Calculations on the gas-phase silylation reaction SiF4 + Si2H6 → SiH3SiF3 + SiH3F with r²SCAN-D4//ωB97X-D3(BJ) (remark: not checked against measurements) yield an enthalpy of the singlet transition state relative to the separated reactants at 298 K of 221.2 kJ mol⁻¹.
Calculations on the gas-phase reaction AlH2(dmap) → AlH2(CH3N(CH2)CH3) + CH3CHO (dmap: 1-dimethylamino-2-propoxide) with rev-vdW-DF2//PBE0-D3(BJ) (remark: the same calculation in ωB97M-V missed its lab check on main-group barriers; the saddle lies below the separated products) yield a ΔH‡ at 298 K for one step of 224.5 kJ mol⁻¹.
With PW6B95-D3(BJ)//ωB97X-D3(BJ), we obtain for the gas-phase formation of Ir(CH3O)F5 and HF from IrF6 and CH3OH by protonolysis (remark: the same calculation in ωB97M-V missed its lab check on activation energies; strong spin-orbit coupling is left out) a 298 K activation enthalpy along the spin-quartet route from the free reactants of 84.4 kJ mol⁻¹.
With r²SCAN-D4//ωB97X-D3(BJ), we obtain for the gas-phase abstraction Al(CH3CH(CH3)O)(CH3)2 + OH → Al(CH3CH(CH3)O)(CH2)(CH3) + H2O (remark: the same calculation in ωB97M-V missed its lab check on activation energies; the saddle lies below the separated products) an activation enthalpy ΔH‡ at 298 K for the doublet pathway from isolated reactants of -125.3 kJ mol⁻¹.
With ωB97M(2)//PBE0-D3(BJ), we obtain for the gas-phase reaction Si(vinyl)F3 → SiHF3 + C2H2 (remark: not checked against measurements) an enthalpy of activation, ΔH‡, at T = 298 K for one step of 383.3 kJ mol⁻¹.
Calculations on the gas-phase reaction BMe2(NEtMe) → BHMe2 + MeN=CHMe with PBE0-D3(BJ) (remark: not checked against measurements) yield an enthalpy of activation, ΔH‡, at T = 298 K for one step of 223.8 kJ mol⁻¹ and an entropy change from reactants to transition state at 298 K and 1 bar, one step of -14 J/(mol K).
Calculations on the gas-phase reaction Al(C2H5)2(MeCp) → AlH(C2H5)(MeCp) + C2H4 with PBE0-D3(BJ) (remark: the same calculation in ωB97M-V missed its lab check on main-group barriers) yield a ΔH‡ at 298 K for one step of 153.9 kJ mol⁻¹ and an Eyring activation entropy at 298 K and 1 bar (single step) of -9 J/(mol K).
Calculations on the gas-phase oxidative addition Ir(acac)(CO)2 + Si2H6 → Ir(SiH3)2(acac)(CO)2 (acac: acetylacetonate) with r²SCAN-D4//ωB97X-D3(BJ) (remark: the same calculation in ωB97M-V missed its lab check on activation energies) yield an enthalpy of the singlet transition state relative to the separated reactants at 298 K of 69.9 kJ mol⁻¹.